DFT results

formula & case & method & remark & midgap formation energy [eV] \\
\hline
beta-GaAlO3 & Cl on the O site, 4i, frac. coords. 0.17 0 0.62, growth conditions minimizing the defect's E_form & r²SCAN with HSE06 band edges & further charges may be stable & 1.25 \\